- Ba2Pd2TeSeO12 (space group C2, no. 5): r2SCAN+rVV10 orientationally averaged effective hole mass (harmonic average) 3.007 m₀
- Al2SSe2 (space group I4_1md, no. 109), at 1 gigapascals: GLLB-SC orientationally averaged effective hole mass (harmonic average) 0.539 m₀
- In2AlPAs2 (space group P3m1), at 6 GPa: SCAN orientationally averaged effective hole mass (harmonic average) 0.197 m₀
- HfPtS4 (space group P1, no. 1): r2SCAN+D3(BJ) (remark: doubtful) orientationally averaged effective hole mass (harmonic average) 1.123 m₀
- TeSe3O (space group P1), at 1 GPa: PBEsol (remark: doubtful) orientationally averaged effective hole mass (harmonic average) 0.624 m₀
- YAlCO (space group R-3m, no. 166), under uniaxial strain of -1.6% in the [11-20] direction: MS0 orientationally averaged effective hole mass (harmonic average) 0.437 m₀
- C14H8S6 (space group P2_1/c, no. 14), at 1 gigapascals: vdW-DF-cx orientationally averaged effective hole mass (harmonic average) 2.007 m₀
- layered perovskite K2SrTa2O7, under uniaxial strain of -3% in the [110] direction: r2SCAN orientationally averaged effective hole mass (harmonic average) 2.011 m₀, strain-induced change in total energy 9.141 meV/atom, uniaxial stress (tension positive) -6.800 GPa
- Li2HgSiSe4 (space group I-42m, no. 121): vdW-DF2 orientationally averaged effective hole mass (harmonic average) 1.323 m₀, Voigt–Reuss–Hill shear modulus 14.49 GPa, polycrystalline Young's modulus (Hill) 37.64 GPa, C11 46.60 GPa, C12 27.20 GPa
- Ga4SiC4 (space group P63mc), +1.5% biaxial strain in the (0001) plane, other dimensions held: r2SCAN orientationally averaged effective hole mass (harmonic average) 0.461 m₀, average of the two in-plane principal stresses (tension taken as positive) 6.667 GPa
- elpasolite Cs2NaYBr6 (space group Fm-3m), -0.8% biaxial strain in the (001) plane: BLYP (remark: doubtful) orientationally averaged effective hole mass (harmonic average) 1.504 m₀
- CBrAs (space group R3m, no. 160), ε_biax = -1% in the (0001) plane: LDA orientationally averaged effective hole mass (harmonic average) 0.673 m₀, strain-induced change in total energy 0.686 meV/atom, average of the two in-plane principal stresses (tension taken as positive) -0.279 GPa